DFT results

molysite (FeCl3) | rev-vdW-DF2 (remark: not the ground state) | calculated band gap: 0.30 eV